Simulation summary

[RPBE] scandium titanium nitride ScTiN₂ (#166), (101̄4) surface: hydrogen adsorption energy calculated with the RPBE functional = 0.57 eV
[r²SCAN] HfZr₃₁Ga₁₆ intermetallic (#42): calculated density = 7.01 g cm⁻³, formation energy with respect to competing phases = -1 meV per atom, cohesive energy of the solid = 5.28 eV atom⁻¹, density of states at the Fermi level = 0.84 per eV per atom
[HSE06] NaCa₃Al₅SiO₁₃ (#1): computed min. direct gap = 5.14 eV
[optB86b-vdW] Ga₈P₈TeSe₃₁ (#1): ΔEf = -0.22 eV atom⁻¹
[HSE06] Rb₄SiTe₄ (#137): computed band gap = 2.49 eV
[HSE06] BaAlBO₄ (#8): computed min. direct gap = 6.10 eV
[r2SCANh] praseodymium bismuth indium oxide PrBi₇In₈O₂₄ (#1) (remark: 4f moments left out): total magnetic moment per atom = 0.00 Bohr magnetons per atom
[PBEsol] Sc3GaO6 (Ia-3): ΔEf = -3.18 eV atom⁻¹
[r2SCAN+rVV10] La2Te (I4/mmm), (110) surface: surface formation energy = 0.95 J/m2
[r2SCAN+rVV10] Zr₃SiN(131) surface (#63): surface formation energy = 2.26 J/m2
[r²SCAN] Sc4Pt3Ga (R-3m): average volume per atom = 18.0 Å3/atom
[r²SCAN] Ho₃HfRh₄ intermetallic (#123): calculated density = 11.95 g cm⁻³, formation energy with respect to competing phases = 7 meV per atom, density of states at the Fermi level = 0.52 per eV per atom